Calculated properties

Formula  Case  Theory  Remark  Energy (enthalpy) relative to AbBcA BaCcB stacking [meV per unit cell]  Spacing of the atomic planes bounding the van der Waals gap [Å]  Δφ (electrostatic potential in vacuum, above minus below) [mV]
bilayer of α-In2Se3 (fourfold side up) on α-In2Se3 (fourfold side down) with its upper layer shifted 5/12 of the cell's long diagonal from AbBcA AcBbA stacking  under a vertical pressure of 2 GPa, sites lettered from the bottom, anions in capitals, AbBcA BaCcB is at 1/3  r²SCAN+rVV10  not checked against measurements; a layer's own planes slip at some shifts, so it may keep its form only by symmetry  17.56  2.798  83.6